{"formula": "N2H4 decomposition (N2H4* → 2 NH2*) on Ir(111) predosed with 1.9 EtCp per nm²", "case": "surface cell area 1.61 nm²", "xc": "rev-vdW-DF2", "breaking N–N bond length in the transition state [Å]": 1.81, "magnitude of the TS imaginary frequency with the slab atoms held fixed [1/cm]": 384, "net Bader charge of the adsorbate at the transition state [e]": 0.02, "zero-point vibrational energy correction to the forward reaction barrier [eV]": -0.08}